β-diniobium nitride, dilute Tc impurity; r2SCAN; E_sol(Tc_Nb): 1.11 eV; solution energy of Tc on the Nb site at saturation: 1.48 eV; misfit volume of substitutional technetium on the niobium sublattice: -2.8 Å3; Tc–vacancy binding energy for Tc on the Nb site: 0.78 eV
Sc2ZrO (Cmmm, No. 65); r2SCAN; formation energy from the elements: -1.6 eV atom⁻¹
Sc2Zr2GeS8 (P21/c); r2SCAN; modulus of rigidity: 27 GPa; Young's modulus: 67 GPa
Zr6Sn16TaTcO48 (P-31m, No. 162); r2SCAN; net magnetic moment μ: 0.0 μB/atom
Cu15CdZnB15S32 (P1, No. 1); B3LYP; calculated VBM–CBM gap: 3.3 eV
Zr16N17 (R-3m, No. 166), (0001) surface; r2SCAN; ΔE_ads of undissociated H2O at the r²SCAN level: -0.34 eV
CsLi2Au4 (P4/mmm); PBEsol; volume per atom: 21 Å^3/atom
Tb7BiO12 (Pcca); HSE06; mass per unit volume: 8.16 g cm⁻³; ΔE vs. competing phases: 20 meV/atom
YMnWO6 (Pna21); r2SCAN; mass per unit volume: 6.78 g cm⁻³; ΔE vs. competing phases: 6 meV/atom; cohesion energy: 6.37 eV atom⁻¹
Al3RuO6 (R3, No. 146), (01-12) surface; r2SCAN; E_surf: 1.7 J m⁻²
pyrochlore lutetium titanate (Fd-3m, No. 227), (331) surface; r2SCAN; E_surf: 1.3 J m⁻²
(SF6)(F2) (C2/c, No. 15); r2SCAN; r2SCAN high-frequency relative permittivity: 1.82
Ca4Cd3ZnHf8O24 (P-1, No. 2), (001) surface; r2SCAN (remark: on (001), O next to Zn, H to O); dissociation barrier of adsorbed H2O with the functional used in this calculation: 0.30 eV; ETS for H2O dissociation with this run's functional: -0.42 eV; dissociative adsorption energy of H2O (adjacent fragments) with the functional used in this run: -0.45 eV
SrCa3Se2S2 (I4/mmm, No. 139); r2SCAN+rVV10; formation energy from the elements: -2.4 eV atom⁻¹
FeO(NO3) (Pna21, No. 33); r2SCAN+U+rVV10; volume per atom: 13 Å^3/atom
RbSrCl3 (Pnma, No. 62); r2SCAN+U ΔSCF, scaled to measurement; estimated E_abs (Eu²⁺, lowest 4f→5d): 3.09 eV